Computed values

Task: estimate the r²SCAN with HSE06 band edges result for the Si(110)–Re3B interface (remark: this method failed its lab check).
Answer: electron injection barrier 0.56 eV and hole injection barrier 0.56 eV

Task: estimate the r²SCAN result for the β-Ga2O3(001)–Mo8P5 interface.
Answer: interface energy E_int 1.47 J m⁻²

Q: What does r²SCAN give for CoSi2(001) on Si0.5Ge0.5(001) (remark: an idealized interface; this method failed its lab check)?
A: The Schottky barrier height for electrons, φ_Bn is 0.40 eV and the φ_B,p is 0.20 eV.

Q: What does r²SCAN+rVV10 with HSE06 band edges give for rhombohedral RbNdSe2(0001) contacted by cubic VN(100) (remark: this method failed a lab check: a barrier's change between two metals on one substrate; 4f levels left out)?
A: The electron injection barrier is 2.43 eV and the hole injection barrier is 0.08 eV.

Task: estimate the r²SCAN result for the AlGaSb2(110)–Ti interface.
Answer: interface energy E_int -0.20 J m⁻²

Q: What does r²SCAN+rVV10 give for Cmcm BaPd(111) on Pnma MoO3(100) (remark: this method failed a lab check: work of separation)?
A: The ideal work of separation is 2.72 J m⁻².

Task: estimate the r²SCAN result for crystalline Ti3Ir on amorphous Al2O3 with 2 O/nm² between them (remark: a learned potential made the glass).
Answer: work function Φ of the detached electrode 4.114 eV and rigid work of separation 3.561 J m⁻²

Q: What does r²SCAN with HSE06 band edges give for the Si(111)–Zr5Si3 interface, with interfacial Sc (remark: this method failed its lab check)?
A: The electron injection barrier is 0.37 eV and the hole injection barrier is 0.75 eV.

Task: estimate the r²SCAN+rVV10 result for tetragonal CaHI(001) with an orthorhombic Hf3AlN(001) overlayer.
Answer: minimum atom–atom distance between film and substrate 3.05 Å and dipole potential step across the interface 0.53 eV

Q: What does r²SCAN+rVV10 with HSE06 band edges give for rock-salt MgO(100) contacted by tetragonal TaO2(100) (remark: this method failed a lab check: a barrier's change between two metals on one substrate)?
A: The electron injection barrier is 2.90 eV and the hole injection barrier is 3.79 eV.

Q: What does dielectric-dependent PBE0 give for amorphous Hf0.7Ta0.3O2.15 on Ge (remark: a learned potential made the glass; this method failed its lab check)?
A: The calculated forbidden gap width of the dielectric is 5.757 eV.

Q: What does r²SCAN+rVV10 with dielectric-dependent hybrid r²SCAN band edges give for cubic GaAs(100) grown on tetragonal ZnSnAs2(100), lattice match 3 (remark: not checked against measurements)?
A: The barrier height for holes going from GaAs to ZnSnAs2 is -0.25 eV and the barrier height for electrons going from ZnSnAs2 to GaAs is 0.47 eV.

Task: estimate the r²SCAN+rVV10 result for Fm-3m VN(100) on P63/m PrBr3(10-11).
Answer: minimum atom–atom distance between film and substrate 2.76 Å and dipole potential step across the interface -0.22 eV

Q: What does r²SCAN+rVV10 give for zinc-blende ZnTe(110) with an antifluorite Mg2Si(110) overlayer?
A: The ideal work of separation is 1.31 J m⁻², the minimum atom–atom distance between film and substrate is 2.42 Å and the dipole potential step across the interface is -0.44 eV.

Task: estimate the r²SCAN+rVV10 with HSE06 band edges result for tetragonal HfO2(100) grown on rhombohedral BaTiO3(11-20).
Answer: barrier height for holes going from HfO2 to BaTiO3 -0.55 eV and barrier height for electrons going from BaTiO3 to HfO2 2.09 eV

Task: estimate the HSE06 + SOC result for Hg0.4375Mg0.5625S0.4375Te0.5625/GaSb on GaSb(110).
Answer: barrier height for holes going from Hg0.4375Mg0.5625S0.4375Te0.5625 to GaSb -1.133 eV, calculated energy gap of Hg0.4375Mg0.5625S0.4375Te0.5625 1.424 eV and calculated energy gap of GaSb 0.593 eV